{"formula": "(001)-oriented monoclinic Sr2ZnO3 surface", "sg": "C2/c, No. 15", "case": "film 11.8 angstroms in thickness", "xc": "DFT (r2SCAN)", "surface formation energy [J/m2]": 1.1}
{"formula": "orthorhombic MgCd3Se2Te2", "sg": "Cmm2, No. 35", "case": "antimony replacing cadmium (site 1 of 2), sublattice concentration 1/12", "xc": "hybrid DFT (HSE06)", "calculated max. energy gap near EF [eV]": 0.931, "calculated gap between the highest occupied and lowest unoccupied levels [eV]": 0.707, "total spin moment ms of the cell [Bohr magnetons]": 1, "maximum local spin moment [Bohr magnetons]": 0.342}
{"formula": "monoclinic Hf4ZrSe8Te2", "sg": "Cm, No. 8", "case": "2D slab, layer number N = 1", "xc": "r2SCAN+D3(BJ)", "E_vac − E_VBM [eV]": 5.2}
{"formula": "GaPt3Ag12", "sg": "Im-3m", "xc": "PET-MAD-S 1.6 (machine-learned potential)", "speed of sound (shear waves, polycrystal) [km/s]": 1.625, "Debye characteristic temperature from elastic data [K]": 212.7}
{"formula": "tetragonal Fe2MnSnN", "sg": "P4/mmm, No. 123", "xc": "PET-OMat-S (machine-learned potential)", "bulk modulus K [GPa]": 80}
{"formula": "cubic Pd3Bi2S2", "sg": "I213, No. 199", "case": "neutral palladium vacancy, periodic cell with 28 atoms", "xc": "r2SCAN+rVV10", "DOS within ~0.4 eV of EF [states/eV per atom]": 0.289}
{"formula": "hexagonal SrCaNi4Sn2", "sg": "P-6m2, No. 187", "case": "zinc replacing tin, with 25% zinc", "xc": "DFT (r2SCAN)", "DOS within ~0.4 eV of EF [states/eV per atom]": 0.617}
{"formula": "orthorhombic CaSr3Pd", "sg": "Fmm2, No. 42", "xc": "MACE-MPA-0 (machine-learned potential)", "V/N [Å3/atom]": 44}
{"formula": "Pt5Ag6", "case": "(100) film, about 9 Å thick ({211} on the underlying cubic axes), with Pd for the outermost Pt", "xc": "HSE03", "DOS within ~0.2 eV of EF [states/eV per atom]": 0.371}
{"formula": "hexagonal HfMoNi6", "sg": "P-6m2, No. 187", "case": "manganese replacing nickel (site 1 of 2), sublattice concentration 1/18", "xc": "hybrid DFT (HSE06)", "DOS within ~0.4 eV of EF [states/eV per atom]": 0.430}
{"formula": "Sr2H3B5O11", "sg": "C2", "case": "neutral O vacancy (site 6 of 6), 42-atom cell, from the pure elements", "xc": "DFT (r2SCAN)", "E_form [eV]": 6.5}
{"formula": "orthorhombic MgCd2Zn3Te6", "sg": "Pmm2, No. 25", "case": "arsenic replacing tellurium (site 3 of 6), sublattice concentration 1/12", "xc": "DFT (r2SCAN)", "calculated max. energy gap near EF [eV]": 1.512, "calculated gap between the highest occupied and lowest unoccupied levels [eV]": 0.000}
{"formula": "monoclinic Fe5Pt2Ni5", "sg": "C2/m, No. 12", "xc": "MACE-MPA-0 (machine-learned potential)", "bulk modulus K [GPa]": 198}
{"formula": "(110)-oriented tetragonal MoPt4 surface", "sg": "I4/mmm, No. 139", "case": "film 3.9 angstroms in thickness", "xc": "v2-sregTM", "DOS within ~0.2 eV of EF [states/eV per atom]": 1.401}
{"formula": "rhombohedral PdRhSe3", "sg": "R-3, No. 148", "case": "scandium replacing rhodium, sublattice concentration 1/6", "xc": "DFT (r2SCAN)", "length of lattice vector a [Å]": 6.420, "cell parameter along the c axis [Å]": 16.96, "avg. dopant–NN distance (6 neighbors) [Å]": 2.652, "relative change in mean atomic volume [%]": 2.020}
{"formula": "(11-20)-oriented rhombohedral Mg4Pd3Au surface", "sg": "R-3m, No. 166", "case": "film 6.7 angstroms in thickness", "xc": "hybrid DFT (HSE06)", "remark": "doubtful: it includes the strain energy of another functional's geometry", "surface formation energy [J/m2]": 1.1}
{"formula": "orthorhombic Ba4BiI5", "sg": "Immm, No. 71", "case": "neutral barium vacancy (6-fold site), vs. pure elements, 30 atoms/cell", "xc": "r2SCAN+D4", "E_form [eV]": 4.2}
{"formula": "rhombohedral Mg2RhBiO6", "sg": "R3, No. 146", "xc": "r2SCANh", "remark": "doubtful", "calculated max. energy gap near EF [eV]": 1.239}
{"formula": "(110)-oriented cubic TiRuFeAl surface", "sg": "F-43m, No. 216", "case": "film 4.2 angstroms in thickness", "xc": "DFT (r2SCAN)", "remark": "doubtful", "WF [eV]": 4.5}
{"formula": "monoclinic Sr3Ga3Al2", "sg": "P21/m, No. 11", "case": "neutral aluminum vacancy, vs. pure elements, 32 atoms/cell", "xc": "hybrid DFT (HSE06)", "remark": "doubtful: it includes the strain energy of another functional's geometry", "E_form [eV]": 1.6}
{"formula": "tetragonal Ti4WRu3", "sg": "P4/mmm, No. 123", "case": "tantalum replacing titanium (8-fold site), sublattice concentration 1/16", "xc": "DFT (r2SCAN)", "DOS within ~0.4 eV of EF [states/eV per atom]": 0.502}
{"formula": "Mg4MnSTe4", "sg": "I-4", "case": "(100) surface, 14.7 Å film", "xc": "DFT (r2SCAN)", "conduction band minimum below the vacuum level [eV]": 3.9}
{"formula": "Y8FeSb3Te4", "sg": "R-3m", "xc": "DFT-PBEsol", "E_f [eV per atom]": -1.1}
{"formula": "YPd6Ga4", "sg": "P-6m2", "case": "neutral Y-on-Pd antisite (4-fold site), 33-atom cell", "xc": "DFT (r2SCAN)", "average outward movement of the atoms coordinating the defect site [Å]": 0.243, "maximum host-atom displacement Δr_max [Å]": 0.282}